DFT results

## TiRh₂, thin (010)-oriented layer, about 12 Å thick, with Hf for the outermost Ti
PBEsol results
WF: 4.73 eV

## Y₃Co₂, thin (0001)-oriented layer, about 12 Å thick
MS-B86bl results
WF: 2.36 eV

## RhPdBi₄ in P4/mmm, (101) facet, 3.9 Å film
r2SCAN results
WF: 4.28 eV

## SrCa₃Zn in Cm, (010) facet, 4.1 Å film
PBEsol results
WF: 2.65 eV

## TiCo in Pnma, (010) facet, 12.2 Å film
PBEsol results
WF: 4.49 eV

## Ti3Ru4Al in I4/mmm, (100) surface, 6.4 Å film
HSE06 results
WF: 4.54 eV

## NbCrP in P6̄2m, (101̄0) facet, 5.5 Å film
PBEsol results
WF: 4.15 eV

## BaSrF₂ in R3̄m, (112̄0) facet, 11.0 Å film
r²SCAN-L results
WF: 2.16 eV